ZnCd2O3 (Cc, #9) by r²SCAN => formation energy from the elements -1.31 eV per atom
In2PAs (C2/m, #12) by r²SCAN => softest optical mode frequency at q = 0 (negative if unstable) 41.56 1/cm, average lattice thermal conductivity at room temperature 15.63 W/m-K, directionally averaged lattice thermal conductivity at room temperature without isotope scattering 15.65 W/m-K
AlBiO3 (C2/m), -1% biaxial strain in the (001) plane by MS1 => strain energy E_s 1.466 meV/atom, avg. in-plane stress (+ = tension) -1.610 GPa
Mn3CdTe4 (P-43m, #215) by PBEsol (remark: not the ground state) => energy of mixing ΔE_mix (reference states: CdTe and MnTe, both in space group F-43m) -13.60 meV/atom, Poisson's ratio (Hill) 0.378, polycrystalline longitudinal sound velocity 3.296 km/s, aggregate shear-wave velocity V_S 1.461 km/s, Debye temperature (elastic) 155.7 K
Ba2ScTaO6 (P4/mmm, #123) by PBEsol => static dielectric constant κ 65.1
CdHgZn2S4 (Cm, #8), pressure: 6 GPa by Stillinger-Weber (force field) => softest optical mode frequency at q = 0 (negative if unstable) 73.15 1/cm
VPt5 (Cmmm, #65) by PBEsol => K_0 280 GPa
YAuSe2 (R-3m, #166) by MACE-MPA-0 (machine-learned potential) => formation energy from the elements -1.16 eV per atom
Ba3SiS5 (I4/mcm, #140) by mBEEF => reciprocal of the direction-averaged inverse hole effective mass 0.763 m_0
Ir2Cu2Pd (R-3m, #166) by PBEsol => softest optical mode frequency at q = 0 (negative if unstable) 57.97 1/cm
Cs3KAu2AsP (Pm, #6) by r²SCAN (remark: doubtful) => static dielectric constant κ 13.3
TaNb5C3 (Cm, #8) by r²SCAN => formation energy from the elements -0.62 eV per atom